First-principles data

Task: estimate the r²SCAN result for Ca4LaBi3O (space group P4/mmm, No. 123).
Answer: density 6.04 g/cc, formation energy with respect to competing phases 14 meV/atom and cohesive energy 4.07 eV per atom

Q: What does r²SCAN give for Cu2Be3B (space group R-3m, No. 166)?
A: The density is 5.48 g/cc, the cohesive energy is 4.25 eV per atom and the DOS(E_F) is 0.154 per eV per atom.

Task: estimate the r²SCAN result for Tb2MgGe2 (space group P4/mbm, No. 127).
Answer: density 7.21 g/cc, formation energy with respect to competing phases -29 meV/atom and DOS(E_F) 0.26 per eV per atom

Q: What does r²SCAN give for RbGeSbO5 (space group Pna2_1, No. 33)?
A: The density is 4.89 g/cc, the formation energy with respect to competing phases is -44 meV/atom and the cohesive energy is 4.51 eV per atom.

Task: estimate the r²SCAN result for BeSiB2O6 (space group Fdd2, No. 43).
Answer: density 3.17 g/cc, formation energy with respect to competing phases 164 meV/atom and cohesive energy 6.43 eV per atom

Task: estimate the r2SCAN+rVV10 result for Y3Te5 (space group Pmmm, No. 47).
Answer: density 6.12 g/cc, formation energy with respect to competing phases 153 meV/atom, cohesive energy 4.62 eV per atom and DOS(E_F) 0.20 per eV per atom

Q: What does r²SCAN give for KAl8SnBi2Sb7 (space group R3m)?
A: The density is 4.59 g/cc, the formation energy with respect to competing phases is 26 meV/atom and the cohesive energy is 3.14 eV per atom.

Task: estimate the r2SCAN+rVV10 result for Pb7GeTe8 (space group Fm-3m, No. 225).
Answer: density 7.92 g/cc, formation energy with respect to competing phases 25 meV/atom and cohesive energy 3.25 eV per atom

Q: What does r²SCAN give for BiIr3S6 (space group P-31c, No. 163)?
A: The density is 7.58 g/cc, the formation energy with respect to competing phases is 96 meV/atom and the cohesive energy is 4.56 eV per atom.

Q: What does r²SCAN give for ZrNb13N (space group P4/mmm, No. 123)?
A: The density is 8.42 g/cc, the formation energy with respect to competing phases is 6 meV/atom, the cohesive energy is 6.53 eV per atom and the DOS(E_F) is 1.25 per eV per atom.

Q: What does r2SCAN+rVV10 give for Zr2S3 (space group R-3, No. 148)?
A: The density is 4.45 g/cc, the formation energy with respect to competing phases is 51 meV/atom, the cohesive energy is 6.08 eV per atom and the DOS(E_F) is 0.38 per eV per atom.
Measurements on Zr2S3 (phase not stated) find a density of 4.29 g/cm³.

Task: estimate the r2SCAN+rVV10 result for Na6LiSc14As7S14 (space group P-3).
Answer: density 3.47 g/cc, formation energy with respect to competing phases 16 meV/atom and cohesive energy 5.02 eV per atom

Q: What does r²SCAN give for KBa2SrTi2Ta2O12 (space group R-3m, No. 166)?
A: The density is 6.78 g/cc, the formation energy with respect to competing phases is 3 meV/atom, the cohesive energy is 6.57 eV per atom and the DOS(E_F) is 0.12 per eV per atom.

Q: What does r²SCAN give for KBa5Bi6O18 (space group P3, No. 143)?
A: The density is 7.71 g/cc, the formation energy with respect to competing phases is 2 meV/atom, the cohesive energy is 4.41 eV per atom and the DOS(E_F) is 0.11 per eV per atom.

Q: What does r²SCAN give for Ti3TaRe4 (space group Im-3m, No. 229)?
A: The density is 14.54 g/cc, the formation energy with respect to competing phases is 20 meV/atom, the cohesive energy is 7.00 eV per atom and the DOS(E_F) is 0.54 per eV per atom.

Task: estimate the r2SCAN+rVV10 result for InGaSe2 (space group P-6m2).
Answer: density 5.27 g/cc, formation energy with respect to competing phases 20 meV/atom and cohesive energy 3.42 eV per atom

Q: What does r²SCAN give for Re6Ir (space group P6_3/m, No. 176) (spin polarisation off)?
A: The density is 21.31 g/cc, the cohesive energy is 7.60 eV per atom and the DOS(E_F) is 0.71 per eV per atom.

Task: estimate the r²SCAN result for Ti2Ni2GeSi (space group P-4m2).
Answer: density 6.00 g/cc, formation energy with respect to competing phases 23 meV/atom and cohesive energy 5.32 eV per atom

Q: What does r²SCAN give for AlBPN (space group R3m, No. 160)?
A: The density is 2.99 g/cc, the formation energy with respect to competing phases is 189 meV/atom and the cohesive energy is 5.36 eV per atom.

Task: estimate the r²SCAN result for HgGe6SiSb2 (space group I-4m2, No. 119).
Answer: density 5.82 g/cc, formation energy with respect to competing phases 93 meV/atom, cohesive energy 3.26 eV per atom and DOS(E_F) 0.20 per eV per atom

Task: estimate the r2SCAN+rVV10 result for Ag2MgAl2Se5 (space group P2_1, No. 4).
Answer: density 4.61 g/cc, formation energy with respect to competing phases 27 meV/atom and cohesive energy 3.75 eV per atom

Q: What does r2SCAN+U give for Sr2Cu(PO4)2 (space group C2/m)?
A: The density is 3.85 g/cc and the formation energy with respect to competing phases is -9 meV/atom.

Task: estimate the r2SCAN+rVV10 result for 2H-molybdenum ditelluride.
Answer: density 7.57 g/cc, formation energy with respect to competing phases -79 meV/atom and cohesive energy 3.98 eV per atom
Experimentally, it has a density of 7.7 g/cm³ (hexagonal, 298 K) and a cohesive energy of 4.05 eV per atom (heats of formation).

Task: estimate the PBEsol result for ε-titanium monoxide.
Answer: density 5.27 g/cc, formation energy with respect to competing phases -73 meV/atom and DOS(E_F) 0.11 per eV per atom
In experiments on TiO (phase not stated), the density is 4.9 g/cm³.

Task: estimate the r²SCAN result for CsSnSb (space group P3m1, No. 156).
Answer: density 4.96 g/cc, formation energy with respect to competing phases 9 meV/atom and cohesive energy 2.60 eV per atom

Task: estimate the r2SCAN+rVV10 result for ScIn5S9 (space group P63cm).
Answer: density 4.48 g/cc, formation energy with respect to competing phases 56 meV/atom and cohesive energy 3.97 eV per atom

Q: What does r²SCAN give for KBa4Be2Ti2B6O18ICl2 (space group P4_2nm, No. 102)?
A: The density is 3.93 g/cc and the cohesive energy is 6.18 eV per atom.

Q: What does r2SCAN+rVV10 give for AlTeI (space group Pnma, No. 62)?
A: The density is 4.24 g/cc, the formation energy with respect to competing phases is 21 meV/atom and the cohesive energy is 3.19 eV per atom.

Q: What does vdW-DF3-opt2 give for Li4Bi3 (space group P4/mmm, No. 123)?
A: The density is 6.58 g/cc, the formation energy with respect to competing phases is 21 meV/atom and the DOS(E_F) is 0.21 per eV per atom.

Q: What does optB86b-vdW give for boron monosulfide (BS) (space group P-3m1, No. 164)?
A: The density is 2.57 g/cc and the formation energy with respect to competing phases is 6 meV/atom.

Task: estimate the r2SCAN+rVV10 result for CuGe2P3 (space group Cc).
Answer: density 4.41 g/cc, formation energy with respect to competing phases -36 meV/atom and cohesive energy 3.95 eV per atom
In experiments on CuGe2P3 (phase not stated), the density is 4.318 g/cm³.

Task: estimate the r²SCAN result for ScNbC2 (space group P63/mmc).
Answer: density 5.71 g/cc, formation energy with respect to competing phases 118 meV/atom, cohesive energy 7.05 eV per atom and DOS(E_F) 0.16 per eV per atom